cubic FeBaO3, (211) surface plane by r2SCAN meta-GGA => NH3 adsorption energy ΔE_ads in the molecular state from r2SCAN -0.69 eV
rhombohedral SnLiTe2 in R-3m by r2SCAN+rVV10 => calculated band gap 0.0 eV
orthorhombic Cu2Sc2Si3 in Cmcm, (010) surface plane by r2SCAN meta-GGA => workfunction 4.6 eV
3C-SiC, Cu interstitial by the study of a defect (r2SCAN, against HSE06's band edges) => energy of formation of the defect with the Fermi energy at the gap centre, in the growth limit that favours it 4.26 eV, formation energy of interstitial Cu at mid-gap, referenced to elemental Cu 4.26 eV